Simulation summary

aqueous reaction Si(NHSiH$_3$)(OSiH$_3$)(OH)-NHSiH$_3$ + H$_3$O⁺ (acid hydrolysis of the Si-N bond, silicon oxynitride cluster model), 3 extra explicit H2O, [etchant] = 1 M, associative pathway by ωB97M-V/C-PCM//B3LYP-D4 (remark: this method missed its lab check) => relative Gibbs energy of the pre-reactive complex (25 °C, separated reactants as zero) 20.8 kJ mol⁻¹, Gibbs free energy change at 25 °C from the separated reactants to transition state 1 (Si-O bond-forming step) 40.9 kJ mol⁻¹, relative Gibbs energy of intermediate 1 (adduct, 25 °C, separated reactants = 0) 30.1 kJ mol⁻¹, G(INT2, adduct) − G(separated reactants) at 25 °C 52.3 kJ mol⁻¹, ΔG(INT3, adduct) vs. separated reactants at 25 °C 0.0 kJ mol⁻¹, ΔG(TS4) vs. separated reactants (Si–N cleavage, 25 °C) 16.9 kJ mol⁻¹
acid hydrolysis of the Si–C bond in the low-k organosilicate cluster model Si(CH$_3$)$_2$(OH)-CH$_3$ by aqueous H$_3$O⁺, with 3 extra water molecules treated explicitly, 1 mol L⁻¹ etchant, via a dissociative pathway by PBE0-D3(BJ)/SMD//B3LYP-D4 (remark: this method missed its lab check; probably too high, as the hydronium must stay beside the bond) => relative Gibbs energy of the pre-reactive complex (25 °C, separated reactants as zero) 23.4 kJ mol⁻¹, Gibbs energy of the first transition state relative to the separated reactants (Si-C breaks and 2 H transfers, 25 °C) 151.2 kJ/mol, Gibbs energy of the first intermediate relative to the separated reactants (with the bond broken and nothing in its place, 25 °C) 115.0 kJ/mol, G(INT2) − G(separated reactants) at 25 °C (bond cleaved, no new bond in its place) 113.0 kJ mol⁻¹, ΔG of the product complex vs. separated reactants (25 °C) -64.8 kJ mol⁻¹
the aqueous cleavage of the Si-O bond of Si(OH)F2-OSiH3 (a cluster model of SiO2) by NH2O⁻, 3 further explicit waters, etchant at 1 mol/L, associative path by ωB97M-V/C-PCM//B3LYP-D4 (remark: this method missed its lab check) => relative Gibbs energy of the pre-reactive complex (25 °C, separated reactants as zero) -52.8 kJ mol⁻¹, Gibbs activation energy ΔG‡ of TS1 measured from the separate reactants (2 H transfers with formation of the Si-O bond, 25 °C) -4.2 kJ mol⁻¹, relative Gibbs energy of intermediate 1 (adduct, 25 °C, separated reactants = 0) -72.0 kJ mol⁻¹, G$_{rel}$(TS2) at 25 °C (Si–O bond making, isolated reactants = 0) -17.9 kJ mol⁻¹, G(INT2, adduct) − G(separated reactants) at 25 °C -36.4 kJ mol⁻¹, ΔG(TS3, Si–O cleavage) vs. separated reactants at 25 °C 5.1 kJ mol⁻¹
the aqueous cleavage of the Si-Ge bond of Si(OSiH3)(GeH3)2-GeH3 (a cluster model of SiGe under its native oxide) by F⁻, 3 further explicit waters, etchant at 1 mol/L, associative path by ωB97M-V/SMD//B3LYP-D4 (remark: this method missed its lab check) => relative Gibbs energy of the pre-reactive complex (25 °C, separated reactants as zero) 36.2 kJ mol⁻¹, Gibbs free energy change at 25 °C from the separated reactants to transition state 1 (Si-F bond-forming step) 64.5 kJ mol⁻¹, relative Gibbs energy of intermediate 1 (adduct, 25 °C, separated reactants = 0) 36.5 kJ mol⁻¹, relative free energy of the bond-cleaved second intermediate bearing a new group on its center (25 °C, sum of isolated reactants set to zero) 35.8 kJ mol⁻¹, ΔG‡ of TS3 for Si–O formation with H transfer at 25 °C, measured from the separated reactants 59.4 kJ mol⁻¹, ΔG of the product complex vs. separated reactants (25 °C) -48.5 kJ mol⁻¹
OH⁻-mediated Si–N bond breaking in the Si(NH$_2$)$_2$F-NHSiH$_3$ cluster model of silicon nitride in water, 2 extra explicit H2O, [etchant] = 1 M, associative pathway by ωB97M-V/C-PCM//B3LYP-D4 (remark: this method missed its lab check) => relative Gibbs energy of the pre-reactive complex (25 °C, separated reactants as zero) 26.4 kJ mol⁻¹, ΔG‡(TS1) vs. separated reactants (Si–O formation + H transfer, 25 °C) 45.4 kJ mol⁻¹, relative Gibbs energy of intermediate 1 (adduct, 25 °C, separated reactants = 0) -19.8 kJ mol⁻¹, Gibbs energy ΔG of transition state 2 (transfer of hydrogen) relative to the infinitely separated reactants at 25 °C 17.1 kJ mol⁻¹, G(INT2, adduct) − G(separated reactants) at 25 °C 20.7 kJ mol⁻¹, Gibbs energy ΔG at 25 °C of transition state 3 (silicon–nitrogen bond cleavage accompanied by hydrogen transfer) referenced to infinitely separated reactants 24.3 kJ mol⁻¹
oxidation of the Ge–Ge bond in the Ge model cluster GeF$_3$-GeH$_3$ by aqueous H$_2$O$_2$, multistep oxidation in 1 M etchant with 3 extra explicit solvent waters by ωB97M-V/SMD//B3LYP-D4 (remark: this method missed its lab check) => relative Gibbs energy of the pre-reactive complex (25 °C, separated reactants as zero) 23.1 kJ mol⁻¹, free energy of the first transition state (Ge–O bond formation, Ge–Ge bond breaking and hydrogen transfer) with respect to the isolated reactants at 25 °C 38.7 kJ mol⁻¹, Gibbs energy of the first intermediate relative to the separated reactants (with the bond broken and nothing in its place, 25 °C) 16.2 kJ/mol, G(INT2) − G(separated reactants) at 25 °C (bond cleaved, no new bond in its place) 18.8 kJ mol⁻¹, Gibbs energy of the third intermediate relative to the separated reactants (with the bond broken and nothing in its place, 25 °C) 15.5 kJ/mol, Gibbs energy of the fourth transition state relative to the separated reactants (Ge-O forms, O-O breaks and H transfer, 25 °C) 88.1 kJ/mol
F⁻-assisted Si–O hydrolysis step in the aqueous etching of SiO$_2$ (modeled by the Si(OH)$_3$-OSiH$_3$ cluster), 3 extra explicit H2O, [etchant] = 1 M, associative pathway by LC-ωPBE-D3(BJ)/SMD//B3LYP-D4 (remark: this method missed its lab check) => relative Gibbs energy of the pre-reactive complex (25 °C, separated reactants as zero) 12.2 kJ mol⁻¹, ΔG‡(TS1) vs. separated reactants (Si–O formation + H transfer, 25 °C) 73.7 kJ mol⁻¹, Gibbs free energy change for forming the intermediate adduct from the separated reactants at 25 °C 54.2 kJ mol⁻¹, Gibbs free energy ΔG at 25 °C of the second transition state, in which the Si–O bond breaks and H is transferred, referenced to infinitely separated reactants 71.7 kJ mol⁻¹, ΔG of the product complex vs. separated reactants (25 °C) 20.3 kJ mol⁻¹
the aqueous oxidation of the Si-H bond of SiH(SiH3)2-H (a cluster model of silicon) by H2O2 with NH3, 3 further explicit waters, etchant at 1 mol/L, its parts already together, multistep oxidation by ωB97M-V/C-PCM//B3LYP-D4 (remark: this method missed its lab check) => relative Gibbs energy of the pre-reactive complex (25 °C, separated reactants as zero) 37.7 kJ mol⁻¹, Gibbs free energy change at 25 °C from the separated reactants to transition state 1 (Si-O bond-forming step) 64.5 kJ mol⁻¹, Gibbs free energy change for forming the intermediate adduct from the separated reactants at 25 °C 58.9 kJ mol⁻¹, G(TS2) − G(separated reactants) at 25 °C (TS2: H–O formation, Si–H and O–O cleavage) 115.4 kJ mol⁻¹, ΔG of the product complex vs. separated reactants (25 °C) -375.5 kJ mol⁻¹
the aqueous cleavage of the Si-O bond of Si(OSiH3)2(SiH3)-OSiH3 (a cluster model of silicon's native oxide) by water (helped by H3PO4), 3 further explicit waters, etchant at 1 mol/L, direct path with no adduct by ωB97M-V/SMD//B3LYP-D4 (remark: this method missed its lab check) => relative Gibbs energy of the pre-reactive complex (25 °C, separated reactants as zero) 34.8 kJ mol⁻¹, ΔG‡ relative to separated reactants (Si-O forming, Si-O breaking, 3 H transfers, 25 °C) 96.8 kJ mol⁻¹, ΔG of the product complex vs. separated reactants (25 °C) 36.4 kJ mol⁻¹
hydrolytic cleavage of the silicon–germanium bond of the SiGe model compound SiH$_2$(GeH$_3$)-GeH$_3$ facilitated by aqueous H$_3$PO$_4$, direct mechanism with no adduct intermediate, 3 additional explicit waters, etchant concentration 1 mol/L by PBE0-D3(BJ)/SMD//B3LYP-D4 (remark: this method missed its lab check) => relative Gibbs energy of the pre-reactive complex (25 °C, separated reactants as zero) 25.8 kJ mol⁻¹, Gibbs free energy of the first transition state (Si-O bond formation and Si-Ge bond cleavage) relative to the separated reactants at 25 °C 134.4 kJ mol⁻¹, Gibbs free energy of TS2 (3 H transfers) relative to the separated reactants at 25 °C 127.0 kJ mol⁻¹, ΔG of the product complex vs. separated reactants (25 °C) -5.7 kJ mol⁻¹
acid hydrolysis of the B–F bond in [BF$_3$–F]⁻ by H$_3$O⁺ in aqueous solution, direct mechanism with no adduct intermediate, 3 additional explicit waters, etchant concentration 1 mol/L by ωB97M-V/C-PCM//B3LYP-D4 (remark: this method missed its lab check) => relative Gibbs energy of the pre-reactive complex (25 °C, separated reactants as zero) 23.9 kJ mol⁻¹, free-energy barrier from the separated reactants at 25 °C for forming B–O and breaking B–F with 2 H transfers 107.2 kJ mol⁻¹, ΔG of the product complex vs. separated reactants (25 °C) 46.6 kJ mol⁻¹
the aqueous cleavage of the Si-O bond of Si(CH=CH2)(OH)2-OSiH3 (a cluster model of a low-k film or a silane's monolayer) by HF, 3 further explicit waters, etchant at 1 mol/L, associative path by PBE0-D3(BJ)/SMD//B3LYP-D4 (remark: this method missed its lab check) => relative Gibbs energy of the pre-reactive complex (25 °C, separated reactants as zero) 14.5 kJ mol⁻¹, Gibbs activation energy ΔG‡ of TS1 measured from the separate reactants (2 H transfers with formation of the Si-F bond, 25 °C) 53.3 kJ mol⁻¹, relative Gibbs energy of intermediate 1 (adduct, 25 °C, separated reactants = 0) 48.2 kJ mol⁻¹, G(INT2, adduct) − G(separated reactants) at 25 °C 47.2 kJ mol⁻¹, ΔG of the product complex vs. separated reactants (25 °C) 8.6 kJ mol⁻¹
the aqueous cleavage of the Si-O bond of Si(OH)-O at a bridgehead of the cage Si(OSiH2O)3SiH (a cluster model of SiO2) by OH⁻, 3 further explicit waters, etchant at 1 mol/L, associative path by ωB97M-V/C-PCM//B3LYP-D4 (remark: this method missed its lab check) => relative Gibbs energy of the pre-reactive complex (25 °C, separated reactants as zero) -18.5 kJ mol⁻¹, Gibbs activation energy ΔG‡ of TS1 measured from the separate reactants (2 H transfers with formation of the Si-O bond, 25 °C) 39.1 kJ mol⁻¹, Gibbs free energy change for forming the intermediate adduct from the separated reactants at 25 °C -1.1 kJ mol⁻¹, relative free energy of TS2 at 25 °C (Si-O cleavage, separated reactants taken as zero) 13.8 kJ mol⁻¹, ΔG of the product complex vs. separated reactants (25 °C) -28.7 kJ mol⁻¹
aqueous reaction Si(NH$_2$)(OH)$_2$-OSiH$_3$ + H$_3$O⁺ (acid hydrolysis of the Si-O bond, silicon oxynitride cluster model), 3 extra explicit H2O, [etchant] = 1 M, associative pathway by LC-ωPBE-D3(BJ)/SMD//B3LYP-D4 (remark: this method missed its lab check) => relative Gibbs energy of the pre-reactive complex (25 °C, separated reactants as zero) -3.6 kJ mol⁻¹, Gibbs free energy change at 25 °C from the separated reactants to transition state 1 (Si-O bond-forming step) 6.7 kJ mol⁻¹, relative Gibbs energy of intermediate 1 (adduct, 25 °C, separated reactants = 0) -6.5 kJ mol⁻¹, G(INT2, adduct) − G(separated reactants) at 25 °C 2.1 kJ mol⁻¹, ΔG(TS3, H transfer) vs. separated reactants at 25 °C 16.5 kJ mol⁻¹, ΔG(INT3, adduct) vs. separated reactants at 25 °C 9.5 kJ mol⁻¹
the aqueous cleavage of the Si-H bond of Si(GeH3)3-H (a cluster model of SiGe) by HF, 3 further explicit waters, etchant at 1 mol/L, associative path by LC-ωPBE-D3(BJ)/SMD//B3LYP-D4 (remark: this method missed its lab check) => relative Gibbs energy of the pre-reactive complex (25 °C, separated reactants as zero) 26.6 kJ mol⁻¹, Gibbs free energy change for forming the intermediate adduct from the separated reactants at 25 °C 92.5 kJ mol⁻¹, G(TS2) − G(separated reactants) for the Si–H bond-breaking and H-transfer step at 25 °C 89.8 kJ mol⁻¹, ΔG of the product complex vs. separated reactants (25 °C) -22.3 kJ mol⁻¹
the aqueous oxidation of the Ga-P bond of Ga(OH)2(H2O)-PH2 (a cluster model of GaP) by H2O2, 3 further explicit waters, etchant at 1 mol/L, multistep oxidation by ωB97M-V/SMD//B3LYP-D4 (remark: this method missed its lab check; includes the metal's uptake of water; the metal may hold too few waters) => relative Gibbs energy of the pre-reactive complex (25 °C, separated reactants as zero) -5.5 kJ mol⁻¹, Gibbs energy of the first intermediate relative to the separated reactants (with the bond whole and no new group other than water on the metal after the oxidant has split, 25 °C) -316.5 kJ/mol, G$_{rel}$(TS2) at 25 °C (Ga–O bond making, isolated reactants = 0) -301.0 kJ mol⁻¹, Gibbs energy of the second intermediate relative to the separated reactants (with the bond whole and a new group other than water on the metal after the oxidant has split, 25 °C) -313.9 kJ/mol, ΔG of the product complex vs. separated reactants (25 °C) -341.1 kJ mol⁻¹
aqueous cleavage of the Ge-S bond of Ge(OH)3-SGeH3 (a cluster model of sulfur-passivated germanium) by F⁻, 3 extra explicit H2O, [etchant] = 1 M, associative pathway by LC-ωPBE-D3(BJ)/SMD//B3LYP-D4 (remark: this method missed its lab check) => relative Gibbs energy of the pre-reactive complex (25 °C, separated reactants as zero) 23.8 kJ mol⁻¹, Gibbs free energy change at 25 °C from the separated reactants to transition state 1 (Ge-F bond-forming step) 45.7 kJ mol⁻¹, Gibbs free energy change for forming the intermediate adduct from the separated reactants at 25 °C 28.8 kJ mol⁻¹, relative free energy of TS2 at 25 °C (Ge-S cleavage, separated reactants taken as zero) 57.4 kJ mol⁻¹, ΔG of the product complex vs. separated reactants (25 °C) 44.7 kJ mol⁻¹
aqueous-phase Si-C bond scission by acidic hydrolysis (H$_3$O⁺) in the Si(OH)$_3$-CH$_2$SiH$_3$ cluster model of SiC or SiCO, with 3 extra water molecules treated explicitly, 1 mol L⁻¹ etchant, via a dissociative pathway by LC-ωPBE-D3(BJ)/SMD//B3LYP-D4 (remark: this method missed its lab check; probably too high, as the hydronium must stay beside the bond) => relative Gibbs energy of the pre-reactive complex (25 °C, separated reactants as zero) 29.7 kJ mol⁻¹, free energy of activation for step 1 (hydrogen transfer) relative to the separate reactants at 25 °C 165.8 kJ mol⁻¹, IM1 Gibbs energy minus the sum of the isolated reactant Gibbs energies (bond unbroken, T = 25 °C) 147.6 kJ mol⁻¹, ΔG‡(TS2) with respect to the separated reactants for Si–C scission with H transfer at 25 °C 157.7 kJ mol⁻¹, G(INT2) − G(separated reactants) at 25 °C (bond cleaved, no new bond in its place) 144.3 kJ mol⁻¹, Gibbs energy of the third intermediate relative to the separated reactants (with the bond broken and nothing in its place, 25 °C) 126.6 kJ/mol
B(OH)$_2$-OSi(OH)$_3$ + H$_2$PO$_4$⁻ reaction in water (B–O cleavage, borosilicate glass cluster model), 3 extra explicit H2O, [etchant] = 1 M, associative pathway by r2SCAN-D4/SMD//B3LYP-D4 (remark: this method missed its lab check) => relative Gibbs energy of the pre-reactive complex (25 °C, separated reactants as zero) -15.1 kJ mol⁻¹, Gibbs free energy change at 25 °C from the separated reactants to transition state 1 (B-O bond-forming step) 12.9 kJ mol⁻¹, relative Gibbs energy of intermediate 1 (adduct, 25 °C, separated reactants = 0) 2.0 kJ mol⁻¹, G(INT2, adduct) − G(separated reactants) at 25 °C 26.1 kJ mol⁻¹, ΔG of the product complex vs. separated reactants (25 °C) -3.6 kJ mol⁻¹
aqueous-phase attack of the HF₂⁻ ion that cleaves the Si–N bond of SiF₃-NHSi(OH)₃ (a cluster representing silicon nitride), associative pathway, 3 additional explicit waters, etchant concentration 1 mol/L by ωB97M-V/SMD//B3LYP-D4 (remark: this method missed its lab check) => relative Gibbs energy of the pre-reactive complex (25 °C, separated reactants as zero) 8.1 kJ mol⁻¹, relative Gibbs energy of intermediate 1 (adduct, 25 °C, separated reactants = 0) -26.0 kJ mol⁻¹, Gibbs energy ΔG of transition state 2 (transfer of hydrogen) relative to the infinitely separated reactants at 25 °C 2.9 kJ mol⁻¹, G(INT2, adduct) − G(separated reactants) at 25 °C -22.8 kJ mol⁻¹, Gibbs free energy of TS3 (Si-O bond formation) relative to the separated reactants at 25 °C -14.6 kJ mol⁻¹, ΔG(INT3, adduct) vs. separated reactants at 25 °C -62.8 kJ mol⁻¹
water-induced Ga–Sb bond scission in aqueous Ga(OH)$_2$(H$_2$O)-SbH$_2$ (a molecular model of GaSb), hydrolysis in pure water, 3 additional explicit water molecules by PBE0-D3(BJ)/SMD//B3LYP-D4 (remark: this method missed its lab check; includes the metal's uptake of water; the metal may hold too few waters) => relative Gibbs energy of the pre-reactive complex (25 °C, separated reactants as zero) -10.9 kJ mol⁻¹, free energy of activation for step 1 (hydrogen transfer) relative to the separate reactants at 25 °C 84.1 kJ mol⁻¹, Gibbs free energy of the intermediate (bond intact, no new ligand other than water on the metal) relative to the separated reactants at 25 °C 50.5 kJ mol⁻¹, Gibbs energy of the second transition state relative to the separated reactants (Ga-O forms and Ga-Sb breaks, 25 °C) 65.0 kJ/mol, ΔG of the product complex vs. separated reactants (25 °C) 11.3 kJ mol⁻¹
Si–O bond cleavage in Si(OH)$_3$-OSiF$_3$ (a cluster model of SiO$_2$) by H$_3$PO$_4$ in aqueous solution, 3 extra explicit H2O, [etchant] = 1 M, associative pathway by ωB97M-V/SMD//B3LYP-D4 (remark: this method missed its lab check) => relative Gibbs energy of the pre-reactive complex (25 °C, separated reactants as zero) 14.7 kJ mol⁻¹, Gibbs free energy change at 25 °C from the separated reactants to transition state 1 (Si-O bond-forming step) 56.6 kJ mol⁻¹, Gibbs free energy change for forming the intermediate adduct from the separated reactants at 25 °C 37.9 kJ mol⁻¹, Gibbs free energy ΔG at 25 °C of the second transition state, in which the Si–O bond breaks and H is transferred, referenced to infinitely separated reactants 71.1 kJ mol⁻¹, ΔG of the product complex vs. separated reactants (25 °C) 24.6 kJ mol⁻¹
hydrolysis of the Si-H bond of Si(GeH$_3$)$_3$-H (SiGe cluster model) in water, +3 explicit H2O, pure H2O, associative by ωB97M-V/C-PCM//B3LYP-D4 (remark: this method missed its lab check) => relative Gibbs energy of the pre-reactive complex (25 °C, separated reactants as zero) 36.5 kJ mol⁻¹, Gibbs free energy change for forming the intermediate adduct from the separated reactants at 25 °C 124.1 kJ mol⁻¹, Gibbs free energy of TS2 (Si–H cleavage and 2 H transfers) relative to the separated reactants at 25 °C 151.4 kJ mol⁻¹, ΔG of the product complex vs. separated reactants (25 °C) -21.5 kJ mol⁻¹
water-induced Si–N bond scission in aqueous Si(OH)$_3$-NHBH$_2$ (a molecular model of SiBN), +3 explicit H2O, pure H2O, associative by ωB97M-V/C-PCM//B3LYP-D4 (remark: this method missed its lab check) => relative Gibbs energy of the pre-reactive complex (25 °C, separated reactants as zero) 11.0 kJ mol⁻¹, Gibbs free energy change for forming the intermediate adduct from the separated reactants at 25 °C 102.5 kJ mol⁻¹, Gibbs free energy ΔG at 25 °C of the second transition state, in which the Si–N bond breaks and H is transferred, referenced to infinitely separated reactants 118.1 kJ mol⁻¹, ΔG of the product complex vs. separated reactants (25 °C) -28.9 kJ mol⁻¹
oxidation of the Si–Si bond in the silicon cluster model SiH$_2$(OH)–SiH(SiH$_3$)$_2$ by aqueous peracetic acid, multistep oxidation in 1 M etchant with 3 extra explicit solvent waters by PBE0-D3(BJ)/SMD//B3LYP-D4 (remark: this method missed its lab check) => relative Gibbs energy of the pre-reactive complex (25 °C, separated reactants as zero) 18.1 kJ mol⁻¹, relative Gibbs energy of intermediate 1 (adduct, 25 °C, separated reactants = 0) 66.1 kJ mol⁻¹, G(INT2, adduct) − G(separated reactants) at 25 °C 34.0 kJ mol⁻¹, Gibbs energy of the third transition state relative to the separated reactants (Si-O forms, Si-Si breaks, O-O breaks and 2 H transfers, 25 °C) 72.8 kJ/mol, ΔG of the product complex vs. separated reactants (25 °C) -474.3 kJ mol⁻¹
Sc–N bond cleavage in Sc(OH)$_2$(H$_2$O)-NHSc(OH)$_2$(H$_2$O) (a cluster model of ScN) by H$_3$PO$_4$ in aqueous solution, with 3 extra explicit water molecules and 1 M etchant, route where the new group first attaches to the metal by ωB97M-V/C-PCM//B3LYP-D4 (remark: this method missed its lab check; includes the metal's uptake of water; the metal may hold too few waters; forms with a further bridge, which can be much lower, were left out) => relative Gibbs energy of the pre-reactive complex (25 °C, separated reactants as zero) -101.2 kJ mol⁻¹, Gibbs free energy change at 25 °C from the separated reactants to transition state 1 (Sc-O bond-forming step) -103.0 kJ mol⁻¹, relative free energy ΔG of IM1 at 25 °C (bond still intact, new ligand other than water at the metal centre, separated reactants taken as zero) -154.4 kJ mol⁻¹, G$_{rel}$(TS2) at 25 °C (Sc–O bond making, isolated reactants = 0) -91.8 kJ mol⁻¹, Gibbs free energy change at 25 °C from the separated reactants to the second intermediate, with the bond intact and a new non-water ligand on the metal center -144.6 kJ mol⁻¹, ΔG of the product complex vs. separated reactants (25 °C) -195.2 kJ mol⁻¹
aqueous cleavage of the Si-O bond of Si(OH)3-OB(OH)3⁻ (a cluster model of borosilicate glass) by water, +3 explicit H2O, pure H2O, associative by r2SCAN-D4/SMD//B3LYP-D4 (remark: this method missed its lab check) => relative Gibbs energy of the pre-reactive complex (25 °C, separated reactants as zero) -11.5 kJ mol⁻¹, relative Gibbs energy of intermediate 1 (adduct, 25 °C, separated reactants = 0) 60.5 kJ mol⁻¹, Gibbs free energy of TS2 (2 H transfers) relative to the separated reactants at 25 °C 80.4 kJ mol⁻¹, G(INT2, adduct) − G(separated reactants) at 25 °C 41.7 kJ mol⁻¹, ΔG(TS3, Si–O cleavage) vs. separated reactants at 25 °C 45.2 kJ mol⁻¹, ΔG of the product complex vs. separated reactants (25 °C) -6.8 kJ mol⁻¹
the aqueous oxidation of the Si-Si bond of Si(OH)-Si at a corner of a ten-atom cage cut from silicon and capped with H, as on a (111) face (a cluster model of silicon) by HO2⁻, 3 further explicit waters, etchant at 1 mol/L, multistep oxidation by PBE0-D3(BJ)/SMD//B3LYP-D4 (remark: this method missed its lab check) => relative Gibbs energy of the pre-reactive complex (25 °C, separated reactants as zero) -14.4 kJ mol⁻¹, Gibbs free energy change at 25 °C from the separated reactants to transition state 1 (Si-O bond-forming step) 29.9 kJ mol⁻¹, Gibbs free energy change for forming the intermediate adduct from the separated reactants at 25 °C 7.9 kJ mol⁻¹, G(TS2) − G(separated reactants) for Si–O bond making, Si–Si and O–O bond breaking and H transfer at 25 °C 12.8 kJ mol⁻¹, ΔG of the product complex vs. separated reactants (25 °C) -486.7 kJ mol⁻¹
water-induced Si–Ge bond scission in aqueous SiH$_2$F-GeH$_3$ (a molecular model of SiGe), +3 explicit H2O, pure H2O, associative by ωB97M-V/C-PCM//B3LYP-D4 (remark: this method missed its lab check) => relative Gibbs energy of the pre-reactive complex (25 °C, separated reactants as zero) 21.7 kJ mol⁻¹, relative Gibbs energy of intermediate 1 (adduct, 25 °C, separated reactants = 0) 78.3 kJ mol⁻¹, relative free energy of TS2 at 25 °C (Si-Ge cleavage, separated reactants taken as zero) 79.3 kJ mol⁻¹, relative free energy of the bond-cleaved second intermediate bearing a new group on its center (25 °C, sum of isolated reactants set to zero) 65.7 kJ mol⁻¹, Gibbs free energy change at 25 °C from the separated reactants to the third transition state (2 H transfers) 65.3 kJ mol⁻¹, ΔG of the product complex vs. separated reactants (25 °C) -76.9 kJ mol⁻¹
the aqueous cleavage of the Si-O bond of Si(OSi(OH)3)(OH)2-OSi(OH)3 (a cluster model of SiO2) by HF2⁻, 3 further explicit waters, etchant at 1 mol/L, associative path by ωB97M-V/C-PCM//B3LYP-D4 (remark: this method missed its lab check) => relative Gibbs energy of the pre-reactive complex (25 °C, separated reactants as zero) -16.0 kJ mol⁻¹, ΔG‡(TS1) vs. separated reactants (Si–F formation + H transfer, 25 °C) 28.4 kJ mol⁻¹, relative Gibbs energy of intermediate 1 (adduct, 25 °C, separated reactants = 0) 20.1 kJ mol⁻¹, G(INT2, adduct) − G(separated reactants) at 25 °C 19.1 kJ mol⁻¹, ΔG(TS3, Si–O cleavage) vs. separated reactants at 25 °C 25.0 kJ mol⁻¹, ΔG of the product complex vs. separated reactants (25 °C) -9.9 kJ mol⁻¹
attack of the F⁻ ion on Si(SiH$_3$)$_3$–Cl (a cluster mimicking halogen-etched silicon) with Si–Cl bond cleavage under aqueous conditions, 6 extra explicit H2O, [etchant] = 1 M, associative pathway by LC-ωPBE-D3(BJ)/SMD//B3LYP-D4 (remark: this method missed its lab check) => relative Gibbs energy of the pre-reactive complex (25 °C, separated reactants as zero) 11.7 kJ mol⁻¹, Gibbs free energy change for forming the intermediate adduct from the separated reactants at 25 °C -16.3 kJ mol⁻¹, ΔG of the product complex vs. separated reactants (25 °C) -29.3 kJ mol⁻¹
the aqueous cleavage of the As-O bond of As(OH)2-OAs(OH)2 (a cluster model of the native oxide of a III-V compound of As) by HF2⁻, 3 further explicit waters, etchant at 1 mol/L, direct path with no adduct by ωB97M-V/SMD//B3LYP-D4 (remark: this method missed its lab check) => relative Gibbs energy of the pre-reactive complex (25 °C, separated reactants as zero) 3.8 kJ mol⁻¹, relative free energy of the TS (As-F formation, As-O cleavage and H transfer, separated reactants = 0, 25 °C) 58.8 kJ mol⁻¹, ΔG of the product complex vs. separated reactants (25 °C) 5.8 kJ mol⁻¹